Computed values

Formula; Case; Theory; Force pulling the GeBr fragment back toward the surface at 190.74 fs [eV/Å]; Force pulling the GeBr fragment back toward the surface at 240.33 fs [eV/Å]; Force pulling the GeBr fragment back toward the surface at 295.15 fs [eV/Å]
initially clean Ge(100)-p(2×2) (asymmetric dimers) with 6.3 Br/nm² added; recoil ejection of GeBr from the surface, individual trajectory after a 7.012 eV surface-normal kick toward the vacuum on GeBr as a whole, linked to the slab by 3 Ge–Ge bonds, its Ge located 2.18 Å below the uppermost atom, 1.28 nm² cell at 0 K; r2SCAN molecular dynamics; 0.77; 0.28; 0.23